DFT-r2SCAN gives Y3Rh4Zn in P4/mmm a ρ × λ (worst axis) of 17.1 ×10⁻¹⁶ Ω m².
r2SCAN+rVV10 gives La$_6$P$_2$STe$_3$ in C2/m, #12 a ρ × λ (worst axis) of 45.4 ×10⁻¹⁶ Ω m².
DFT-r2SCAN predicts that Ga$_2$Zn$_5$ in Ibam, #72 has a ρ × λ (worst axis) of 11.9 ×10⁻¹⁶ Ω m².
DFT-r2SCAN gives AlNi$_6$Sc$_5$ in Immm, #71 a ρ × λ (worst axis) of 13.3 ×10⁻¹⁶ Ω m².
r2SCAN+rVV10 predicts that AsAuBi$_2$ in R$\bar{3}$m, #166 has a ρ × λ (worst axis) of 8.98 ×10⁻¹⁶ Ω m².
DFT-r2SCAN gives Y2CoIr3 in R-3m a ρ × λ (worst axis) of 24.5 ×10⁻¹⁶ Ω m².
DFT-r2SCAN gives As$_2$GeZn in P$\bar{4}$m2, #115 a ρ × λ (worst axis) of 538 ×10⁻¹⁶ Ω m².
DFT-r2SCAN predicts that Al$_2$AuBa$_2$ in C2/c, #15 has a ρ × λ (worst axis) of 56.3 ×10⁻¹⁶ Ω m².